First-principles data

r2SCAN + SOC gives holes in monoclinic Bi2 Pd3 S2 in C2/m (remark: The undoped crystal's own electrons and holes change the coefficient by 10 μV/K or more up to 10²¹ per cm³ at 300 K, up to 10²¹ at 600 K and up to 10²¹ at 900 K, and the second set's often at heavier doping and lower temperature too. Those values, of which some even have their sign reversed, hang on the overlap, and on giving electrons and holes the same relaxation time. r2SCAN can close a real gap. HSE06 gives these bands no gap) a S at carrier concentration 1e+18 cm⁻³ and T = 600 K of -12 μV/K, a S at carrier concentration 1e+19 cm⁻³ and T = 600 K of -12 μV/K, a S at carrier concentration 1e+20 cm⁻³ and T = 600 K of -12 μV/K and a S at carrier concentration 1e+21 cm⁻³ and T = 600 K of -18 μV/K. HSE06 + SOC gives electrons in rhombohedral As4 Cd1 In4 Se1 in R3m a S at carrier concentration 1e+18 cm⁻³ and T = 600 K of -188 μV/K and a S at carrier concentration 1e+19 cm⁻³ and T = 600 K of -72 μV/K. HSE06 + SOC gives electrons in trigonal Ca1 O6 Sn1 Te1 in P-31c a S at carrier concentration 1e+18 cm⁻³ and T = 600 K of -474 μV/K, a S at carrier concentration 1e+19 cm⁻³ and T = 600 K of -279 μV/K and a S at carrier concentration 1e+20 cm⁻³ and T = 600 K of -112 μV/K. HSE06 + SOC predicts that electrons in trigonal H6 Mg1 Sr2 in P-3m1 has a S at carrier concentration 1e+18 cm⁻³ and T = 600 K of -636 μV/K, a S at carrier concentration 1e+19 cm⁻³ and T = 600 K of -438 μV/K, a S at carrier concentration 1e+20 cm⁻³ and T = 600 K of -245 μV/K and a S at carrier concentration 1e+21 cm⁻³ and T = 600 K of -87 μV/K. HSE06 + SOC predicts that electrons in Sc2Se2S in C2/m has a S at carrier concentration 1e+18 cm⁻³ and T = 600 K of -600 μV/K, a S at carrier concentration 1e+19 cm⁻³ and T = 600 K of -403 μV/K, a S at carrier concentration 1e+20 cm⁻³ and T = 600 K of -212 μV/K and a S at carrier concentration 1e+21 cm⁻³ and T = 600 K of -65 μV/K. r2SCAN + SOC gives electrons in double perovskite Ba2ZnUO6 (remark: The undoped crystal's own electrons and holes change the coefficient by 10 μV/K or more up to 10¹⁹ per cm³ at 900 K, and the second set's often at heavier doping and lower temperature too. Those values, of which some even have their sign reversed, hang on the gap, and on giving electrons and holes the same relaxation time. r2SCAN usually makes a gap too narrow. HSE06 gives these bands a gap of 3.27 eV; The electrons are so heavy that they may hop rather than move in bands, which the calculation assumes) a S at carrier concentration 1e+18 cm⁻³ and T = 600 K of -817 μV/K, a S at carrier concentration 1e+19 cm⁻³ and T = 600 K of -618 μV/K, a S at carrier concentration 1e+20 cm⁻³ and T = 600 K of -420 μV/K and a S at carrier concentration 1e+21 cm⁻³ and T = 600 K of -215 μV/K. HSE06 + SOC gives electrons in monoclinic Cu1 P1 S3 Tl1 in P21/c a S at carrier concentration 1e+18 cm⁻³ and T = 600 K of -526 μV/K, a S at carrier concentration 1e+19 cm⁻³ and T = 600 K of -332 μV/K, a S at carrier concentration 1e+20 cm⁻³ and T = 600 K of -166 μV/K and a S at carrier concentration 1e+21 cm⁻³ and T = 600 K of -70 μV/K. r2SCAN + SOC predicts that holes in orthorhombic Ge1 In2 S4 in Pnma (remark: The undoped crystal's own electrons and holes change the coefficient by 10 μV/K or more up to 10¹⁸ per cm³ at 900 K, and the second set's often at heavier doping and lower temperature too. Those values hang on the gap, and on giving electrons and holes the same relaxation time. r2SCAN usually makes a gap too narrow. HSE06 gives these bands a gap of 1.30 eV) has a S at carrier concentration 1e+18 cm⁻³ and T = 600 K of 606 μV/K, a S at carrier concentration 1e+19 cm⁻³ and T = 600 K of 410 μV/K, a S at carrier concentration 1e+20 cm⁻³ and T = 600 K of 223 μV/K and a S at carrier concentration 1e+21 cm⁻³ and T = 600 K of 53 μV/K. r2SCAN + SOC predicts that electrons in orthorhombic B1 F4 Ga1 in Pnma has a S at carrier concentration 1e+18 cm⁻³ and T = 600 K of -635 μV/K, a S at carrier concentration 1e+19 cm⁻³ and T = 600 K of -437 μV/K, a S at carrier concentration 1e+20 cm⁻³ and T = 600 K of -245 μV/K and a S at carrier concentration 1e+21 cm⁻³ and T = 600 K of -96 μV/K. r2SCAN + SOC predicts that electrons in Ag2CdSiTe3Se in Cm (remark: The undoped crystal's own electrons and holes change the coefficient by 10 μV/K or more up to 10¹⁸ per cm³ at 900 K, and the second set's often at heavier doping and lower temperature too. Those values hang on the gap, and on giving electrons and holes the same relaxation time. r2SCAN usually makes a gap too narrow. HSE06 gives these bands a gap of 1.01 eV) has a S at carrier concentration 1e+18 cm⁻³ and T = 600 K of -322 μV/K, a S at carrier concentration 1e+19 cm⁻³ and T = 600 K of -160 μV/K and a S at carrier concentration 1e+20 cm⁻³ and T = 600 K of -90 μV/K. HSE06 + SOC predicts that electrons in orthorhombic Ca3 F2 Sn1 in Cmcm has a S at carrier concentration 1e+18 cm⁻³ and T = 600 K of -635 μV/K, a S at carrier concentration 1e+19 cm⁻³ and T = 600 K of -437 μV/K, a S at carrier concentration 1e+20 cm⁻³ and T = 600 K of -246 μV/K and a S at carrier concentration 1e+21 cm⁻³ and T = 600 K of -104 μV/K. HSE06 + SOC predicts that electrons in podlesnoite (BaCa2(CO3)2F2) has a S at carrier concentration 1e+18 cm⁻³ and T = 600 K of -679 μV/K, a S at carrier concentration 1e+19 cm⁻³ and T = 600 K of -481 μV/K, a S at carrier concentration 1e+20 cm⁻³ and T = 600 K of -285 μV/K and a S at carrier concentration 1e+21 cm⁻³ and T = 600 K of -104 μV/K. r2SCAN + SOC predicts that holes in triclinic C2H3KN8O2 in P-1 (remark: The holes are so heavy that they may hop rather than move in bands, which the calculation assumes) has a S at carrier concentration 1e+18 cm⁻³ and T = 600 K of 743 μV/K, a S at carrier concentration 1e+19 cm⁻³ and T = 600 K of 545 μV/K, a S at carrier concentration 1e+20 cm⁻³ and T = 600 K of 346 μV/K and a S at carrier concentration 1e+21 cm⁻³ and T = 600 K of 144 μV/K. HSE06 + SOC predicts that holes in tetragonal Ge1 In2 Te4 in I-42m has a S at carrier concentration 1e+18 cm⁻³ and T = 600 K of -43 μV/K, a S at carrier concentration 1e+19 cm⁻³ and T = 600 K of 287 μV/K, a S at carrier concentration 1e+20 cm⁻³ and T = 600 K of 237 μV/K and a S at carrier concentration 1e+21 cm⁻³ and T = 600 K of 68 μV/K. r2SCAN + SOC predicts that electrons in stannite Cu2ZnGeTe4 (remark: The undoped crystal's own electrons and holes change the coefficient by 10 μV/K or more up to 10²⁰ per cm³ at 300 K, up to 10²⁰ at 600 K and up to 10²⁰ at 900 K, and the second set's often at heavier doping and lower temperature too. Those values hang on the overlap, and on giving electrons and holes the same relaxation time. r2SCAN can close a real gap. HSE06 gives these bands a gap of 0.22 eV) has a S at carrier concentration 1e+18 cm⁻³ and T = 600 K of -8 μV/K, a S at carrier concentration 1e+19 cm⁻³ and T = 600 K of -12 μV/K, a S at carrier concentration 1e+20 cm⁻³ and T = 600 K of -42 μV/K and a S at carrier concentration 1e+21 cm⁻³ and T = 600 K of -52 μV/K. r2SCAN + SOC gives electrons in half-Heusler TiPdSn in F-43m (remark: The undoped crystal's own electrons and holes change the coefficient by 10 μV/K or more up to 10¹⁹ per cm³ at 600 K and up to 10²⁰ at 900 K, and the second set's often at heavier doping and lower temperature too. Those values hang on the gap, and on giving electrons and holes the same relaxation time. HSE06 gives these bands a gap of 0.71 eV) a S at carrier concentration 1e+18 cm⁻³ and T = 600 K of -200 μV/K, a S at carrier concentration 1e+19 cm⁻³ and T = 600 K of -458 μV/K, a S at carrier concentration 1e+20 cm⁻³ and T = 600 K of -300 μV/K and a S at carrier concentration 1e+21 cm⁻³ and T = 600 K of -131 μV/K. r2SCAN + SOC gives holes in antiperovskite Rb3AuO in Pm-3m (remark: The undoped crystal's own electrons and holes change the coefficient by 10 μV/K or more up to 10¹⁹ per cm³ at 300 K, up to 10²⁰ at 600 K and up to 10²¹ at 900 K, and the second set's often at heavier doping and lower temperature too. Those values, of which some even have their sign reversed, hang on the gap, and on giving electrons and holes the same relaxation time. r2SCAN usually makes a gap too narrow. HSE06 gives these bands a gap of 0.94 eV) a S at carrier concentration 1e+18 cm⁻³ and T = 600 K of -93 μV/K, a S at carrier concentration 1e+19 cm⁻³ and T = 600 K of -64 μV/K, a S at carrier concentration 1e+20 cm⁻³ and T = 600 K of 208 μV/K and a S at carrier concentration 1e+21 cm⁻³ and T = 600 K of 225 μV/K. r2SCAN + SOC gives holes in orthorhombic Cs2 P2 Si1 in Ibam a S at carrier concentration 1e+18 cm⁻³ and T = 600 K of 600 μV/K, a S at carrier concentration 1e+19 cm⁻³ and T = 600 K of 403 μV/K, a S at carrier concentration 1e+20 cm⁻³ and T = 600 K of 217 μV/K and a S at carrier concentration 1e+21 cm⁻³ and T = 600 K of 74 μV/K. r2SCAN + SOC gives electrons in hexagonal TbH3 (remark: The undoped crystal's own electrons and holes change the coefficient by 10 μV/K or more up to 10¹⁹ per cm³ at 300 K, up to 10¹⁹ at 600 K and up to 10²⁰ at 900 K, and the second set's often at heavier doping and lower temperature too. Those values, of which some even have their sign reversed, hang on the gap, and on giving electrons and holes the same relaxation time. r2SCAN can close a real gap. In the DFT code and without spin-orbit coupling, HSE06 gives these bands a gap of 0.27 eV) a S at carrier concentration 1e+18 cm⁻³ and T = 600 K of 10 μV/K, a S at carrier concentration 1e+19 cm⁻³ and T = 600 K of -43 μV/K and a S at carrier concentration 1e+20 cm⁻³ and T = 600 K of -107 μV/K. HSE06 + SOC gives electrons in SrTi2O5 in Cmcm a S at carrier concentration 1e+18 cm⁻³ and T = 600 K of -713 μV/K, a S at carrier concentration 1e+19 cm⁻³ and T = 600 K of -515 μV/K, a S at carrier concentration 1e+20 cm⁻³ and T = 600 K of -318 μV/K and a S at carrier concentration 1e+21 cm⁻³ and T = 600 K of -135 μV/K. HSE06 + SOC predicts that electrons in zeta-V2O5 in C2/m has a S at carrier concentration 1e+18 cm⁻³ and T = 600 K of -681 μV/K, a S at carrier concentration 1e+19 cm⁻³ and T = 600 K of -483 μV/K, a S at carrier concentration 1e+20 cm⁻³ and T = 600 K of -284 μV/K and a S at carrier concentration 1e+21 cm⁻³ and T = 600 K of -83 μV/K. HSE06 + SOC predicts that electrons in orthorhombic Ba1 O6 Ta2 in Pmma has a S at carrier concentration 1e+18 cm⁻³ and T = 600 K of -619 μV/K, a S at carrier concentration 1e+19 cm⁻³ and T = 600 K of -421 μV/K, a S at carrier concentration 1e+20 cm⁻³ and T = 600 K of -226 μV/K and a S at carrier concentration 1e+21 cm⁻³ and T = 600 K of -64 μV/K. HSE06 + SOC gives electrons in HgSnS in P21/m a S at carrier concentration 1e+18 cm⁻³ and T = 600 K of 50 μV/K, a S at carrier concentration 1e+19 cm⁻³ and T = 600 K of 46 μV/K, a S at carrier concentration 1e+20 cm⁻³ and T = 600 K of -10 μV/K and a S at carrier concentration 1e+21 cm⁻³ and T = 600 K of -68 μV/K. HSE06 + SOC predicts that holes in cubic B6 Cs2 H24 Li1 Y1 in Fm-3 has a S at carrier concentration 1e+18 cm⁻³ and T = 600 K of 764 μV/K, a S at carrier concentration 1e+19 cm⁻³ and T = 600 K of 566 μV/K, a S at carrier concentration 1e+20 cm⁻³ and T = 600 K of 369 μV/K and a S at carrier concentration 1e+21 cm⁻³ and T = 600 K of 181 μV/K.